Computed values

h-BN (P6$_{3}$/mmc, no. 194), pair made of a nitrogen vacancy and beryllium at the boron position, at the measured lattice, charge -1, spin 1/2, about C2v symmetry, nucleus: B with 3 N at 1.43 to 1.44 Å, 2.47 Å from the atom with the most spin by hybrid DFT (HSE06) => C$_{Q}$(¹¹B) 3.53 MHz, η$_{EFG}$ 0.01, Voronoi spin population of the atom 0.049 electrons, site-projected net spin of s character (PAW sphere) 0.002 electrons, PAW-sphere p spin population of the atom 0.030 electrons